{"formula": "ZnGaAlSe4", "sg": "I-4", "case": "at 2 GPa", "xc": "r²SCAN", "calculated band-gap energy [eV]": 2.68}